Compound; Symmetry; Functional; Density of states within about 0.4 eV of the Fermi level [states/eV per atom]; Energy of mixing from ScHfZr6 and ScHfTi6 in the Amm2 structure [meV/atom]
orthorhombic ScHfZr5Ti; Amm2, #38; PBEsol; 1.057; 14.98